First-principles data

r²SCAN+rVV10 predicts that Rb2KIrBr6 in Fm-3m has a formation energy per atom of -1.31 eV per atom.
r²SCAN predicts that La5CoSi2 in Pbam has a total magnetic moment per atom of 0.00 μB/atom.
r²SCAN+U gives InFeLa2O6 in No. 14 an elastic stiffness C46 of -4.2 GPa.
r²SCAN gives ordered ZrSb0.5P0.5 in No. 194 a mean interband ε″ (800–2500 nm) of 34.
r²SCAN+U+rVV10 gives TiICl2 in No. 2 a Ti local moment of 0.84 μB.
r²SCAN+rVV10 shifted to the HSE06 gap gives C7H7CuINO2 in P21/c a n (λ = 589 nm, E at 21° to a) of 1.88, a refractive index (589 nm, 19° from c) of 2.05 and an index of refraction along b at a wavelength of 589 nm of 2.11.
r²SCAN predicts that FeMn3Nb2 in No. 5 has a largest sphere-integrated spin magnetic moment of 2.83 μB.
r²SCAN predicts that Na2DyMoO4(PO4) in Ibca has an average Bader volume per Na atom of 9.8 Å3, an average Bader volume per Dy atom of 12.6 Å3, an average Bader volume per Mo atom of 11.2 Å3, an average Bader volume per P atom of 2.7 Å3 and an average Bader volume per O atom of 17.3 Å3.